DFT results

| Crystal | Symmetry | System | Functional | Volume [Å³ per atom] |
|---|---|---|---|---|
| Ti2CaBaO6 | P4mm | [110] axis strained uniaxially by +1% | DFT-PBE | 12.9 |